Computed values

When ScBiS3 (Pnma) is calculated with HSE06 hybrid DFT, the computed min. direct gap is 2.68 eV.

When PdK2H4F8 (P-1) is calculated with r2SCAN+rVV10, the magnetic moment is 0.00 μB/atom.